Computed values

Q: What does optB86b-vdW give for the (100) surface of beta-Ga2O3 (space group C2/m) (11.9 Å film)?
A: The ionization potential is 7.21 eV.

Q: What does HSE06@PBE give for the (010) surface plane of magnesium tin oxide MgSn2O3 (space group P2_1/m, no. 11) (t_film = 4.0 Å)?
A: The ionization potential is 5.60 eV.

Task: estimate the PBE0@PBE result for a freestanding sheet of ordered PbTe0.5Se0.5.
Answer: ionization potential 4.96 eV

Q: What does PW91 give for the (100) surface plane of indium oxide In2O3 (space group C2/m, no. 12) (t_film = 17.4 Å)?
A: The ionization potential is 6.40 eV.
Experimentally, In2O3 (Ia-3) has an ionisation energy of 8.15 eV.